Calculated properties

C54 Si2Ti, (001)-plane biaxial strain: -1%
functional: PBEsol
d_max from Si to its first coordination shell: 2.741 Å
strain perpendicular to the (001) plane: 0.249 %